Compound  System  Theory  Remark  Result
aqueous hydrolysis of the Si-O bond of Si(OH)2-O in the ring Si(OH)2O(SiH2O)2 (a cluster model of strained SiO2), assisted by NH3  microsolvated by 3 extra waters, 1 mol/L etchant, associative route  r2SCAN-D4/SMD//B3LYP-D4  this method missed its lab check  ΔG‡ at 25 °C (maximum rise in G from the reactants or any prior minimum) 41.5 kJ/mol; base-10 logarithm of the per-bond Eyring rate in s⁻¹ at 25 °C and an etchant concentration of 1 mol L⁻¹ 5.5
the aqueous oxidation of the Si-C bond of Si(OSiH3)(OH)2-CH3 (a cluster model of a low-k organosilicate) by peracetic acid  3 further explicit waters, etchant at 1 mol/L, multistep oxidation  PBE0-D3(BJ)/SMD//B3LYP-D4  this method missed its lab check; B3LYP-D4 and ωB97M-V disagree, so the saddle may be misplaced  ΔG‡ at 25 °C (maximum rise in G from the reactants or any prior minimum) 138.2 kJ/mol; base-10 logarithm of the per-bond Eyring rate in s⁻¹ at 25 °C and an etchant concentration of 1 mol L⁻¹ -11.4
the aqueous cleavage of the Si-H bond of Si(OSiH3)(SiH3)2-H (a cluster model of silicon's native oxide) by HF with H3O⁺  3 further explicit waters, etchant at 1 mol/L, its parts already together, associative path  PBE0-D3(BJ)/SMD//B3LYP-D4  this method missed its lab check  ΔG‡ at 25 °C (maximum rise in G from the reactants or any prior minimum) 80.6 kJ/mol; log10 of the per-bond transition state theory rate in s⁻¹ at 25 °C with 1 M preformed etchant complex -1.3
wet-chemical oxidation of the silicon–germanium bond in Si(OH)3–Ge(SiH3)3 (SiGe cluster model) by aqueous peracetic acid  stepwise oxidative pathway, 1 M etchant, 3 added explicit waters  ωB97M-V/SMD//B3LYP-D4  this method missed its lab check; ωB97M-V's barriers for Ge and SiGe are far above those from measured etch rates  ΔG‡ at 25 °C (maximum rise in G from the reactants or any prior minimum) 74.1 kJ/mol; base-10 logarithm of the per-bond Eyring rate in s⁻¹ at 25 °C and an etchant concentration of 1 mol L⁻¹ -0.2; log10 k_Eyring (second order, per bond, k in L mol⁻¹ s⁻¹, dilute limit, 25 °C) -0.2